According to DFT-r2SCAN, Ir3ScB2 [P6/mmm] has a G-modulus of 149 GPa and a Young's modulus (Y) of 378 GPa.
At the DFT-r2SCAN level, RuInSr3O6 [R-3c] shows a G-modulus of 57 GPa and a Young's modulus (Y) of 147 GPa.
According to r2SCAN+rVV10, CuBaLiGeSe4 [I-4] has a G-modulus of 19 GPa and a Young's modulus (Y) of 49 GPa.
At the r2SCAN+U level, Co2O3 [R-3c] shows a G-modulus of 172 GPa and a Young's modulus (Y) of 428 GPa.
According to DFT-r2SCAN, Ir22Nb3Ta3 [R3] has a G-modulus of 219 GPa and a Young's modulus (Y) of 543 GPa.
According to DFT-r2SCAN, Pd2Co3V [P-62m] has a G-modulus of 73 GPa and a Young's modulus (Y) of 192 GPa.
At the DFT-r2SCAN level, W3Mn11N14 [C2] shows a G-modulus of 48 GPa and a Young's modulus (Y) of 129 GPa.
At the DFT-r2SCAN level, Pd3Mn2S6 [Pmma] shows a G-modulus of 20 GPa and a Young's modulus (Y) of 52 GPa.
According to DFT-r2SCAN, Mg3IrO6 [P-31c] has a G-modulus of 58 GPa and a Young's modulus (Y) of 154 GPa.
According to r2SCAN+rVV10, MgFe3Cu2Al4 [P4/mmm] has a G-modulus of 74 GPa and a Young's modulus (Y) of 181 GPa.
At the DFT-r2SCAN level, Nb2CrO3 [P4/mmm] shows a G-modulus of 140 GPa and a Young's modulus (Y) of 353 GPa.
According to DFT-r2SCAN, Ba3P2F4 [P4/mmm] has a G-modulus of 22 GPa and a Young's modulus (Y) of 57 GPa.
At the DFT-r2SCAN level, cubic FeVSb shows a G-modulus of 44 GPa and a Young's modulus (Y) of 108 GPa.
According to DFT-PBEsol, rocksalt ThC [Fm-3m] has a G-modulus of 75 GPa and a Young's modulus (Y) of 191 GPa.
According to r2SCAN+U, CrMn7O8 [P4_2/mmc] has a G-modulus of 27 GPa and a Young's modulus (Y) of 75 GPa.
At the DFT-r2SCAN level, Cu4Y3SrO8 [R-3m] shows a G-modulus of 28 GPa and a Young's modulus (Y) of 78 GPa.
According to DFT-r2SCAN, Ga4Co9Fe2W [P4/mmm] has a G-modulus of 101 GPa and a Young's modulus (Y) of 259 GPa.
According to DFT-r2SCAN, FePd2Ge3 [Pnma] has a G-modulus of 62 GPa and a Young's modulus (Y) of 159 GPa.
At the DFT-r2SCAN level, Al5Ru2Fe4Nb [P2/m] shows a G-modulus of 95 GPa and a Young's modulus (Y) of 236 GPa.
At the DFT-r2SCAN level, cubic ZrN shows a G-modulus of 156.7 GPa and a Young's modulus (Y) of 392 GPa. Experimentally, it has a shear modulus of 159 GPa (NaCl type) and a Young's modulus of 510 GPa (fcc).
At the r2SCAN+rVV10 level, Y2CaPo4 [C2/m] shows a G-modulus of 20 GPa and a Young's modulus (Y) of 50 GPa.
At the DFT-r2SCAN level, ScTiCN [R3m] shows a G-modulus of 173 GPa and a Young's modulus (Y) of 414 GPa.
At the DFT-r2SCAN level, Th2SbN [P4/nmm] shows a G-modulus of 36 GPa and a Young's modulus (Y) of 97 GPa.
According to DFT-r2SCAN, CaFeIrSi2 [I-4m2] has a G-modulus of 69 GPa and a Young's modulus (Y) of 175 GPa.